First-principles data

crystal  space group  theory  remark  energy of mixing from K2PdHg2Cl8 and K2PdCd2Cl8 in the C2/m structure [meV/atom]
K2PdCdHgCl8  Cm  optB88-vdW  doubtful: it includes the strain energy of another functional's geometry  2.905